DFT results

m-HfO₂(-111) fluorinated to 18.3 F per nm², reaction Hf* + F* + H(Me2amd)(g) → Hf(Me2amd)* + HF(g) (Me2amd = N,N'-dimethylacetamidinate) at a top Hf atom (originally bonded to already come out onto the surface, 6.3 Å from its site, and has 6 F), reconstructed surface, 1.31 nm² cell by ωB97M-V//r²SCAN+rVV10 (remark: not checked against measurements; the surface has many rebuilt forms, and lower ones may exist; the surface is metastable, as it has a lower form) -> ΔE_uptake of the ligand -0.02 eV
α-quartz SiO2(0001) with 9.7 geminal silanols per nm², surface O atom (bonded to Si, and to Zr of the adsorbate; accepting an H bond from O; 0.3 Å above the adsorbate-free surface's top heavy atom) beside reacted Zr(NEtMe)4 (turned into C12H33N4Zr (with H from the slab, on O)), coverage 0.70 per nm² by r²SCAN+rVV10 (remark: other products may be lower) -> internuclear distance of the oxygen-silicon bond 1.61 Å, bond length between surface O and adsorbate Zr 2.26 Å, H···A hydrogen-bond length (accepted from O) 1.58 Å
gas-phase reaction Al(CH3CH(CH2)CH3)2(CH3O) → Al(CH3O) + CH3CH(CH3)CH2CH2CH(CH3)CH3 by r²SCAN-D4//PBE0-D3(BJ) (remark: not checked against measurements) -> molar reaction enthalpy at 298 K 96.7 kJ/mol
otherwise clean Si(001)-2×1 with one Ge atom substituted at the nearest equivalent top-layer site that is not bonded to the site, reaction H* + H* → H2(g) (recombinative desorption) at the two atoms of one dimer (Si-H and Si-H), 2.36 nm² surface cell by r²SCAN+rVV10 -> R(H-H) in the transition-state geometry, new bond 0.99 Å, TS bond length of the shorter of the two Si–H bonds that are cleaved 1.67 Å, TS bond length of the longer of the two Si–H bonds that are cleaved 2.04 Å, lower bound on ν‡ (imaginary mode, absolute value) 891 1/cm
a (111) superlattice of perovskite SrTiO3 and BaTiO3, 2 and 2 cation planes in turn, stress-free, space group Cm, pseudocubic axes a ≤ b ≤ c, single domain at 0 K and fixed strain by DFT-PBEsol (remark: the same calculation in r2SCAN+rVV10 missed its lab check; seems to include a switch that may be irreversible; the cell is polar, so this may be a frozen ferroelectric's response; omits the quantum motion that keeps real SrTiO3 non-polar) -> effective dielectric permittivity across the layers for a field swing of ±1 MV/cm 402, polarization induced by 1 MV/cm (normal to the layers, in the stiffer sense) 27.54 μC/cm², energy density stored at 1 MV/cm (normal to the layers, in the stiffer sense) 6.28 J/cm³, polarization induced by 1 MV/cm (normal to the layers, in the softer sense) 43.45 μC/cm², energy density stored at 1 MV/cm (normal to the layers, in the softer sense) 6.35 J/cm³
Sc-O bond breaking by HF₂⁻(aq) in Sc₂O₃ modeled as a Sc(OH)F(H₂O)-OSc(OH)₂(H₂O) cluster, pathway other than the lowest located, new ligand first coordinates at the metal center, 3 additional waters treated explicitly, 1 molar etchant by ωB97M-V/SMD//B3LYP-D4 (remark: this method missed its lab check; the metal has fewer neighbors than in many solids, so may react far more easily than its film; the metal may hold too few waters; ωB97M-V's barriers on metals are below measured ones; forms with a further bridge, which can be much lower, were left out) -> effective activation Gibbs energy at 25 °C (maximum rise above the lowest preceding minimum, reactants included) 59.5 kJ/mol
amorphous oxide of In and Zn in the atomic ratio 1:3, O atom (bonded to 2 In and 2 Zn; 2.92 Å from the defect) at an O vacancy holding two H (charge +2; as one H on metal and a hydroxyl; the missing O was bonded to 3 In and 1 Zn; nearest metals Zn at 2.1 Å, In at 2.1 Å, In at 2.2 Å, In at 2.7 Å and Zn at 2.8 Å) by HSE06 on r²SCAN geometries (remark: such values missed their lab check; a learned potential made the glass) -> ¹⁷O QCC (C_Q) 3.18 MHz
gaseous SbCl2(NHMe)⁻, doublet, anion of: dichloro(methylamido)antimony by ωB97X-D3(BJ) -> Sb Hirshfeld charge 0.18 e, minimum Hirshfeld atomic charge q(Cl) -0.49 e, maximum Hirshfeld atomic charge q_max(Cl) -0.43 e, Hirshfeld charge on the methylamido ligand -0.26 e, Sb Hirshfeld spin population 0.79, Hirshfeld spin population on each Cl atom 0.04
rock-salt MgO supercell with 8 of its 16 Mg atoms replaced by Ca, stress-free P1 structure, one SQS configuration, axes of the pseudocubic cell with a ≤ b ≤ c by r²SCAN+rVV10 (remark: not checked against measurements) -> lattice parameter a 4.514 Å, cell length b 4.515 Å, lattice parameter c 4.516 Å, formula-unit volume 23.01 Å^3, largest absolute difference between a cell angle and 90° 0.3 deg
atomic hydrogen adsorbed on the Si-terminated (112) surface of tetragonal MoSi₂ with 12.1 preadsorbed silicon atoms per nm², surface cell area 1.24 nm² by r²SCAN+rVV10//rev-vdW-DF2 (remark: the same calculation in rev-vdW-DF2 missed its lab check on clean surfaces; the surface itself rearranges; the layer rearranges into a lower form than its reference) -> E_form (ref. H₂(g)) -0.82 eV, change in E_ads with respect to the pristine surface (positive = less strongly bound) -0.20 eV
the second transition state in the aqueous cleavage of the Zr-O bond of Zr(OH)3-OZr(OH)3 (a cluster model of ZrO2) by HCl, 3 further explicit waters, etchant at 1 mol/L, its parts already together, a path on which the metal first binds the new group; at this point: Zr-O breaks by ωB97M-V/SMD//B3LYP-D4 -> Wiberg bond index (WBI) for the Zr-O bond to the departing group 0.06, intrinsic atomic orbital (IAO) charge on the Zr center 1.68 e, partial charge on the leaving oxygen from intrinsic atomic orbital analysis -0.82 e
α-Al2O3 (R-3c), Ga on Al's site, charge -2, Ga relaxed off the site, no free-carrier scattering, 1e20 defects/cm³ by PBEsol (partly with r²SCAN force constants) + T-matrix and Boltzmann transport (remark: the same calculation in r2SCAN missed its lab check on dopants that give free carriers; the defect's scattering is probably a little low; may not be converged in the phonon mesh) -> lattice thermal conductivity perpendicular to the c axis at 300 K 25.1 W/mK, phonon thermal conductivity parallel to the c-axis at T = 300 K 24.9 W/mK
clean m-ZrO₂(-111), etch step *ZrF + HF(g) → *ZrF-F + H (on 1 O) (HF splitting its H-F bond; once the site has reacted with 1 HF), 1.33 nm² surface cell by RPBE//r²SCAN+rVV10 (remark: not checked against measurements; a higher saddle may lie on the way; the saddle covers only a later part of the step) -> activation energy from the initial state 0.16 eV, transition-state energy vs. reactants at infinite separation -0.81 eV, overall energy barrier (largest energy rise from any state to any later state) 0.19 eV
missing O atom near the interface of amorphous ZrO₂ with amorphous Al₂O₃, d = 0.5 Å from interface 2 into a-Al₂O₃, first shell 2 Al / 1 Zr by DFT-HSE06 (remark: one site in one model; a nearby site is lower; a lower state of another sort isn't counted; a lower structure may be missing; this method missed its lab check) -> effective correlation energy U (negative for negative-U behavior), charge state +1 0.17 eV
bare Co(0001), HfCl4 adsorbed on a full inhibitor layer of butanal (bound by butanal → C4H7O* + ½ H2; 6.1 per nm²), less one molecule per cell,, 1.47 nm² cell, gas at 10 Pa by transition-state theory on r²SCAN+rVV10 (remark: not checked against measurements; the reference layer relaxed to a lower form; with estimated vibrations) -> log10(equilibrium coverage) of the molecularly adsorbed species at 250 °C, as a fraction of sites and with reactions neglected -10.0
gas-phase dissociation Cu(C2H4)⁻ (in loosely held pieces) → Cu⁻ + C2H4 by ωB97M-V//ωB97X-D3(BJ) (remark: not checked against measurements) -> ΔE of dissociation at 0 K 0.11 eV
fragmentation of gaseous FeCl₂(CO)⁺ to FeCl(CO)⁺ and a neutral Cl atom by ωB97M-V//ωB97X-D3(BJ) (remark: not checked against measurements) -> ΔE of dissociation at 0 K 2.09 eV
H atom transfer from adsorbed SiHCl to the Si-terminated TaSi₂(10-12) surface, leaving SiCl* by rev-vdW-DF2 (remark: this method missed its lab check) -> activation energy from the adsorbed reactant 0.02 eV
the gas-phase ion-pair formation e⁻ + HfF3(OH) → HfF3⁺ + OH⁻ + e⁻ by PBE0-D3(BJ)//ωB97X-D3(BJ) (remark: not checked against measurements) -> thermochemical threshold at 0 K 12.09 eV
amorphous oxide of Ga and Zn in the atomic ratio 1:5, Zn atom (bonded to 4 O; 3.09 Å from the defect) at interstitial H (charge -1; as a hydroxyl; nearest metals Zn at 2.2 Å, Ga at 2.3 Å, Zn at 2.5 Å, Zn at 2.6 Å and Zn at 2.7 Å) by DFT-r2SCAN (remark: not checked against measurements; a learned potential made the glass; metals trap two of the electrons, and in HSE06 such forms are almost never as stable as charge +1; includes a lasting rearrangement of the glass; without the cell's charged background, about 0.2 eV higher per unit of positive charge; with the core hole its sign may differ) -> Zn 1s XPS binding energy shift (initial-state approximation) referenced to the mean of all Zn sites in the defect-free film -0.27 eV, ΔEB(Zn 1s, initial state) with respect to the same site in the defect-free cell 0.11 eV
P42/nmc-phase Hf₀.₅Zr₀.₅O₂ whose cation sites are 3.12% Gd and whose anion sites are 1.56% F, unstressed, disorder represented by a single Zr₁₆Hf₁₅GdO₆₃F quasirandom cell by DFT-PBEsol (remark: the same calculation in r2SCAN+rVV10 missed its lab check; functionals disagree widely) -> average low-frequency dielectric constant at constant strain 69.7, smallest principal component of the clamped static dielectric tensor 19.4, second-largest principal static permittivity at constant strain 89.8, largest principal static dielectric constant at fixed strain 100.0
TaC (Fm-3m), cleavage on the (100) plane, cut between atomic planes 2.23 Å apart, with Ta and C outermost on both sides by RPBE on rescaled r²SCAN geometries (remark: not checked against measurements) -> relaxed work of separation W_sep in the 1×1 surface cell (both surfaces combined) 2.69 J m⁻², rigid W_sep (both faces together, unrelaxed) 3.57 J m⁻², maximum traction under rigid separation (estimated at the r2SCAN peak-traction opening) 33.7 GPa
B at the grain boundary of a Σ7 (321)[-111] symmetric tilt bicrystal of bcc W, interstitial solute, areal density 5.32 nm⁻² by PBEsol + spin-orbit coupling + Landauer transport (remark: the same calculation in r2SCAN missed its lab check on pure metals' clean boundaries; the solute changed the boundary's structure; may not be converged) -> additional specific resistance due to the solute 0.43 fΩ m², resistance–area product (RA) 1.71 fΩ m², mean reflection coefficient for electrons 57.1 %, Landauer conductance per unit area 0.3332 ×10¹⁵ S/m²
TaN(100) (cubic, clean, distorted), surface Ta atom (bonded to 4 N, and to N of the adsorbate; 0.5 Å below the adsorbate-free surface's top heavy atom) beside intact adsorbed HfCp(NMe2)3, surface concentration Γ = 0.65 nm⁻² by PBEsol ΔSCF on r²SCAN+rVV10 geometries (remark: its lab check passed, but had no case like this; the thin slab distorts; the surface is metastable, as it has a lower form; the slab is probably too thin, so it may be 0.4 eV off; a bond of the surface opens) -> ΔEB(Ta 4f7/2) relative to the substrate line -0.65 eV
amorphous In₂O₃, O atom (neighbours In at 2.04 Å (which has 5 O), In at 2.12 Å (6 O), In at 2.13 Å (5 O); 2.6 Å from the defect) at an O vacancy (charge +2; the missing O was bonded to 4 In; nearest metals In at 2.3 Å, In at 2.5 Å, In at 2.5 Å, In at 2.6 Å and In at 3.1 Å) by DFT-r2SCAN (remark: such values missed their lab check; a learned potential made the glass) -> ¹⁷O QCC (C_Q) 3.63 MHz, asymmetry parameter of the nuclear quadrupole interaction 0.38
interstitial C near the interface of SiO2 on the polar faces of 4H-SiC, 1.0 Å into the amorphous SiO2 from interface 1, the Si face, (0001), of 4H-SiC against SiO2, bonded to 1 H + 1 O + 1 Si at charge +2, bonded to 1 O + 3 Si at charge -2 by DFT-r2SCAN (remark: one site in one model; the defect moves or rebonds away from this site; the same calculation in HSE06 missed its lab check) -> effective correlation energy U (negative for negative-U behavior), charge state +1 -0.58 eV
amorphous oxide of In and Ga in the atomic ratio 3:1, O atom (bonded to 2 In and 1 Ga at 1.85 to 2.22 Å), defect-free, melt-quenched sample 2 by HSE06 on r²SCAN geometries (remark: such values missed their lab check; a learned potential made the glass) -> ¹⁷O QCC (C_Q) -4.88 MHz
one H2 molecule on free-standing graphene with a single C vacancy, in its physisorption well by RPBE-D3(0) on r²SCAN+rVV10 geometries (remark: the molecule can also react with the sheet) -> total spin moment Ms 1.96 μ_B
an isolated pair of neutral Co and Pb atoms, lowest electronic state found, positive if the Pb end is positive by scalar-relativistic r²SCAN -> dipole at 1.4 Å internuclear separation 0.91 D, dipole at 1.5 Å internuclear separation 0.62 D, dipole at 1.6 Å internuclear separation 0.13 D, dipole at 1.8 Å internuclear separation -0.20 D, dipole at 2 Å internuclear separation -0.27 D, dipole at 2.2 Å internuclear separation -0.29 D
amorphous InGaZnO₄, Ga atom (with a share of the trapped electrons; neighbours O at 1.87, 1.90 and 1.93 Å; nearest metal Zn at 2.62 Å; 1.82 Å from the defect) at an O vacancy (charge 0; the missing O was bonded to 1 Ga and 3 Zn; nearest metals Zn at 1.7 Å, Zn at 1.8 Å, Ga at 1.8 Å, Zn at 2.6 Å and In at 3.4 Å) by r²SCAN ΔSCF (remark: not checked against measurements; a learned potential made the glass) -> core-electron binding energy shift ΔCEBE of Ga 2p from the Ga mean in the defect-free film -0.22 eV
fcc Rh(111)/Cl (7.1 atoms/nm²)/fcc Rh(111) interface, bottom to top, close-packed rows parallel, leads twinned by DFT-PBEsol (remark: the same calculation in r2SCAN missed its lab check; an idealized interface) -> lowest work of separation over all cuts 1.85 J m⁻²
thermal ALD of TiAl on Al-terminated γ-TiAl(110) from TiBr4, then AlCl3, then H2, doses: 10 Pa for 2 s then 100 Pa for 10 s then 100 Pa for 10 s, with 5 s purges by a mean-field microkinetic model on r²SCAN+rVV10//rev-vdW-DF2 (worse than guessing on published processes) (remark: this model missed its lab check; saturation is unsure, as dense layers rebuild the surface; the slab's lower magnetic state isn't used; no growth of TiAl, with solid Ti7Cl16 favoured; that may be false, as this functional puts deposition too far uphill; not yet steady) -> net number of Al atoms deposited per unit area per cycle at 100 °C 0.00 atoms/nm², net number of Ti atoms deposited per unit area per cycle at 100 °C 0.00 atoms/nm²